Computed values

Within HSE06, Al substituting for Ga in Zr5Co2Ga (I4/mcm) (1 in 4) is found to have an energy of substitution of 0.52 eV.
a (0 1 0)-oriented YNiGa surface (Pnma) (4.2 Å thin film) was studied in HSE12, where its DOS near EF (about ±0.2 eV) equals 0.436 states/eV per atom.
Within GGA-PBEsol, a (0001)-oriented Nb3W surface (R-3m) (5.6 Å thin film) is found to have a surface energy of 2.94 J/m2.
Within HSE06, Vac_Ca× in CaIr2Ge2 (I4/mmm) (25-site supercell, all Δμ = 0 relative to the elemental phases) (remark: doubtful: it includes the strain energy of another functional's geometry) is found to have an E_f of 3.42 eV.
CoMnVS4 (Cm) was studied in LDA+SOC, where its DOS near EF (about ±0.4 eV) equals 0.615 states/eV per atom, its largest local spin magnetic moment μ_spin equals 1.049 Bohr magnetons and its maximum absolute local orbital moment equals 0.009 Bohr magnetons.
Within r²SCAN, In_Ge in PbGeP2O8 (C2/c) (sublattice concentration 1/4) is found to have a theoretical largest energy gap near the Fermi level of 4.702 eV and a theoretical HOMO-LUMO gap of 0.000 eV.
Within HSE06+D3(BJ), Bi2IBr5 (P1) is found to have a volume of 35.0 Å³/atom.
Within N12, a (1 0 0)-oriented β-PbO2 surface (10.0 Å thin film) is found to have a CBM depth below vacuum of 7.18 eV.
Within r²SCAN+D4+SOC, Ga_Al (7-fold site) in SrZn2Al5 (Immm) (sublattice concentration 1/20) is found to have a DOS near EF (about ±0.4 eV) of 0.247 states/eV per atom.
Within r²SCAN, Vac_In× in Rh2ZnIn2 (P4/mbm) (30-atom supercell) is found to have a DOS near EF (about ±0.4 eV) of 0.334 states/eV per atom.
The (110) surface of Ni4CuAl3 (P4/mmm) (8.1 Å film) was studied in GGA-PBEsol, where its surface energy equals 1.85 J/m2.
The (100) surface of Sc5Co (C2/m) (20.3 Å film) was studied in WC (remark: doubtful: it includes the strain energy of another functional's geometry), where its surface energy equals 1.33 J/m2.
ZnB2CrO6 (R-3) was studied in PBEsol+DMFT, where its max. long-lived d moment (PM state) equals 2.014 Bohr magnetons and its largest unscreened (instantaneous) d-shell local moment equals 2.334 Bohr magnetons.
a (11-20)-oriented WCuAl surface (P3112) (8.8 Å thin film) was studied in GGA-PBEsol, where its DOS near EF (about ±0.2 eV) equals 0.788 states/eV per atom.
Within r²SCAN, BaMg6Ag4 (P-6m2) is found to have a DOS near EF (about ±0.4 eV) of 0.514 states/eV per atom.
A neutral Sc-on-Al antisite (site 2 of 2) in Sc2InAl3N6 (P-3m1) (48-atom cell, from the pure elements) was studied in GGA-PBEsol, where its E_f equals -1.12 eV.
Within HISS+SOC, a (1 0 0)-oriented Pb7S2Se2Te3 surface (P-1) (8.9 Å thin film) is found to have a theoretical smallest direct gap of 0.605 eV.
Within MACE-MPA-0+D3(BJ) (machine-learned potential), a vanadium-for-tin substitution in 1T-SnS2 (sublattice concentration 1/9) is found to have an energy of substitution of -0.64 eV.
Within r²SCAN+rVV10, C_B (3-fold site) in YNiB4 (I4/mmm) (sublattice concentration 1/16) is found to have a DOS near EF (about ±0.4 eV) of 0.268 states/eV per atom.
Within r²SCAN, MgCdSe2 (Cm) is found to have a volume of 27.5 Å³/atom.
Within HSE06, a (0 1 0)-oriented Cu2HgGeS3Te surface (Cm) (7.9 Å thin film) is found to have a surface energy of 0.27 J/m2.
Vac_Ni× (next to 6 Fe, 2 Mn, 3 Ni and 1 Pd) in Mn2Fe4PdNi5 (P2/m) (24-site supercell, all Δμ = 0 relative to the elemental phases) was studied in r²SCAN (remark: doubtful: it relaxed to a cell whose proportions differ from the given one's by over 8%), where its E_f equals 1.82 eV.
Within HISS, ordered Cd0.8Zn0.2S0.2Se0.8 (R3m) is found to have a conduction-band effective mass of 0.14 m_e.
A neutral Zr-on-Y antisite (site 2 of 2) in Y2MnZrS6 (R3) (30-atom cell) was studied in LDA, where its net spin magnetization integrated over the cell equals 14 Bohr magnetons and its largest local spin magnetic moment μ_spin equals 4.390 Bohr magnetons.